NpCdCl₆ in C2/m by r2SCAN+rVV10 => calculated direct gap Eg^dir 1.76 eV, calculated band gap with SOC 1.62 eV